DFT results

La2AuGe (P4/mmm) by DFT (r2SCAN) => N(E) within ~0.2 eV of EF 0.858 states/eV per atom, mean magnitude of the group velocity on the Fermi surface 3.614 10⁵ m/s
(101) Rh5Pd surface (P4/mmm), t_film = 10.4 Å by HSE12s => N(E) within ~0.2 eV of EF 0.874 states/eV per atom
AuCu8 (I4/mmm) by DFT (r2SCAN) => N(E) within ~0.2 eV of EF 0.284 states/eV per atom
(010) La2NiAu2 surface (C2/m), t_film = 4.0 Å by r²SCAN+rVV10 => N(E) within ~0.2 eV of EF 0.723 states/eV per atom
(11-20) LaNiCuGa surface (R3m), t_film = 4.2 Å by DFT-PBEsol => N(E) within ~0.2 eV of EF 0.998 states/eV per atom
(100) PrIr2Ge2 surface (P4/nmm), t_film = 4.2 Å by PBEsol+SOC (remark: doubtful) => N(E) within ~0.2 eV of EF 1.720 states/eV per atom
CaMg3Zn (P21/m) by HISS => N(E) within ~0.2 eV of EF 0.411 states/eV per atom
BaIrRh2In4 (R-3m), (10-10) surface, 5.2 Å film by DFT (r2SCAN) => N(E) within ~0.2 eV of EF 0.445 states/eV per atom
(010) TiTaMo4 surface (Cmmm), t_film = 4.8 Å by EV93 (remark: doubtful) => N(E) within ~0.2 eV of EF 1.948 states/eV per atom
Y4PdCu2Zn, thin film exposing the (11-20) face, parent-cubic {110} orientation, thickness of about 7 Å, with replacement of the outermost copper by silver by DFT (r2SCAN) => N(E) within ~0.2 eV of EF 0.796 states/eV per atom
Rh2InSn (I4/mmm) by hybrid DFT (HSE06) => N(E) within ~0.2 eV of EF 0.328 states/eV per atom, mean magnitude of the group velocity on the Fermi surface 7.488 10⁵ m/s
LaBr2 (R3m), sheet, 1 layer by BEEF-vdW => N(E) within ~0.2 eV of EF 1.617 states/eV per atom
(100) Sc2ZrAl5 surface (I4/mmm), t_film = 4.1 Å by DFT (r2SCAN) => N(E) within ~0.2 eV of EF 0.730 states/eV per atom
Nb2Pt, (101) film, about 12 Å thick by HSE12s => N(E) within ~0.2 eV of EF 0.867 states/eV per atom
CaCo2Sn2 (I4/mmm), (101) surface, 3.9 Å film by WC => N(E) within ~0.2 eV of EF 1.144 states/eV per atom, electron spin polarization in an energy window around EF -33.57 %, maximum local spin moment 1.233 μ_B
(100) MoGeSi surface (P4/nmm), t_film = 8.5 Å by r²SCAN+SOC => N(E) within ~0.2 eV of EF 0.460 states/eV per atom
(110) Fe2CoNi4 surface (I4/mmm), t_film = 8.7 Å by DFT-PBEsol => N(E) within ~0.2 eV of EF 1.346 states/eV per atom, electron spin polarization in an energy window around EF -62.55 %, maximum local spin moment 2.932 μ_B
Au5Cu4Ge (P4/mmm), (101) surface, 12.2 Å film by SOGGA => N(E) within ~0.2 eV of EF 0.286 states/eV per atom
(001) TaVB3 surface (Cmcm), t_film = 9.1 Å by r²SCAN+SOC => N(E) within ~0.2 eV of EF 0.280 states/eV per atom
(110) HfTiMoCo surface (F-43m), t_film = 4.4 Å by DFT (r2SCAN) => N(E) within ~0.2 eV of EF 1.132 states/eV per atom
(001) ZrPdSb surface (Pnma), t_film = 4.0 Å by DFT-PBEsol => N(E) within ~0.2 eV of EF 1.357 states/eV per atom
(110) HfRhCuAl surface (F-43m), t_film = 4.4 Å by optPBE-vdW => N(E) within ~0.2 eV of EF 1.052 states/eV per atom
(11-20) TaCu2 surface (P6/mmm), t_film = 10.5 Å by DFT-PBEsol => N(E) within ~0.2 eV of EF 0.765 states/eV per atom
(010) Sr2ScZrO6 surface (P21/c), t_film = 5.8 Å by HISS => N(E) within ~0.2 eV of EF 0.562 states/eV per atom
(110) MgSc3Ir2 surface (P4/mmm), t_film = 4.4 Å by DFT-PBEsol => N(E) within ~0.2 eV of EF 0.920 states/eV per atom
(001) PdNi2Sn4 surface (C2/m), t_film = 10.1 Å by hybrid DFT (HSE06) => N(E) within ~0.2 eV of EF 0.419 states/eV per atom
(001) WRh3 surface (Pmmn), t_film = 14.2 Å by DFT (r2SCAN) => N(E) within ~0.2 eV of EF 0.974 states/eV per atom
TaPt (P4/mmm) by LDA (VWN) => N(E) within ~0.2 eV of EF 0.564 states/eV per atom, mean magnitude of the group velocity on the Fermi surface 6.410 10⁵ m/s
(100) NbW4Mo surface (C2/m), t_film = 7.8 Å by hybrid DFT (HSE06) => N(E) within ~0.2 eV of EF 0.586 states/eV per atom
(110) MgLa2Zn surface (P4/mmm), t_film = 8.0 Å by hybrid DFT (HSE06) (remark: doubtful) => N(E) within ~0.2 eV of EF 0.738 states/eV per atom
SrNbIr (P4/nmm), (100) surface, 11.3 Å film by DFT (r2SCAN) => N(E) within ~0.2 eV of EF 0.994 states/eV per atom
Y2PdGa (P4/mmm) by r²SCAN+SOC => N(E) within ~0.2 eV of EF 0.540 states/eV per atom, mean magnitude of the group velocity on the Fermi surface 4.459 10⁵ m/s